the first transition state in the aqueous cleavage of the In-N bond of InCl2(H2O)-NHIn(OH)2(H2O) (a cluster model of InN) by HF2⁻, 3 further explicit waters, etchant at 1 mol/L, a path on which the metal first binds the new group; at this point: In-F forms by ωB97M-V/SMD//B3LYP-D4 → WBI(In–N_leaving) 0.50, IAO-derived charge of the indium center 1.30 e, IAO partial charge of the leaving nitrogen atom -1.00 e, WBI of the forming In–F bond 0.07
first transition state for oxidising the In-N bond of the cluster InCl2(H2O)-NH2 (modelling InN) with H2O2 in water, 3 further explicit waters, etchant at 1 mol/L, multistep oxidation; at this point: In-O forms and H transfer by ωB97M-V/SMD//B3LYP-D4 → WBI(In–N_leaving) 0.36, IAO-derived charge of the indium center 1.32 e, IAO partial charge of the leaving nitrogen atom -0.81 e, WBI of the forming In–O bond 0.16
first intermediate in the aqueous cleavage of the In-O bond of In(OH)2(H2O)-OIn(OH)2(H2O) (a cluster model of In2O3) by NH2OH (by its O), 3 further explicit waters, etchant at 1 mol/L, a path on which the metal first binds the new group; at this point: with the bond whole and a new group other than water on the metal by ωB97M-V/SMD//B3LYP-D4 → WBI of the newly formed In–N bond 0.30
second transition state in the aqueous cleavage of the In-N bond of InF2(H2O)-NHIn(OH)2(H2O) (a cluster model of InN) by H2O2 (keeping its O-O bond), 3 further explicit waters, etchant at 1 mol/L, a path on which the metal first binds the new group; at this point: In-N breaks and 2 H transfers by ωB97M-V/SMD//B3LYP-D4 → WBI(In–N_leaving) 0.11, IAO-derived charge of the indium center 1.62 e, IAO partial charge of the leaving nitrogen atom -1.02 e